Computed values

We ran r2SCAN on the calcium palladium arsenide CaPd₂As₂ in I4/mmm and found that its r2SCAN square-wire resistivity ρ (w = 8 nm, T = 300 K) is 26.7 μΩ cm.
We ran r2SCAN on Lu₂PS in I4₁/amd and found that its r2SCAN square-wire resistivity ρ (w = 8 nm, T = 300 K) is 25.8 μΩ cm.